First-principles data

We ran r2SCAN on intermetallic TiV₂Ir (F4̄3m) and found that its lattice constant a is 6.058 Å, its density is 10.22 g/cm³, its mean distance to the nearest neighbour is 2.623 Å and its shortest distance between two atoms is 2.623 Å.
When a Ga-on-In substitution in InSeS (P2₁/c) (1 out of 8) is calculated with r2SCAN, the lattice constant a is 5.446 Å, the lattice constant b is 8.635 Å, the lattice constant c is 6.646 Å, the mean distance from the doped site to its 5 nearest neighbours is 2.473 Å and the change in volume per atom is -1.942 %.
We ran r2SCAN on Sr₂TiPbO₆ (strontium titanium lead oxide) (P2₁/c) and found that its lattice constant a is 5.717 Å, its lattice constant b is 5.738 Å and its lattice constant c is 9.888 Å.
We ran PBEsol on a Zr-on-Sr substitution in Sr₂SnO₄ (strontium tin oxide) (Cmce) (1 out of 8) and found that its lattice constant a is 5.871 Å, its lattice constant b is 12.58 Å, its lattice constant c is 5.763 Å, its mean distance from the doped site to its 8 nearest neighbours is 2.431 Å and its change in volume per atom is 2.768 %.
When Ni substituting for In in zinc-blende InP (F-43m) (1 in 16) is calculated with r2SCAN, the lattice constant a is 5.859 Å, the mean distance from the doped site to its 4 nearest neighbours is 2.285 Å and the change in volume per atom is -2.429 %.
We ran r2SCAN on NaCuCdS₂ (sodium copper cadmium sulfide) (P3m1) and found that its lattice constant a is 3.957 Å and its lattice constant c is 7.385 Å.
We ran r2SCAN on a Na-on-Ge substitution in CuAl2-type FeGe₂ (1 out of 16) and found that its lattice constant a is 5.978 Å, its lattice constant c is 4.930 Å, its mean distance from the doped site to its 15 nearest neighbours is 2.968 Å and its change in volume per atom is 2.264 %.
When In₄Ga₂As₅Sb (P2) is calculated with r2SCAN, the lattice constant a is 6.027 Å, the lattice constant b is 6.027 Å and the lattice constant c is 9.581 Å.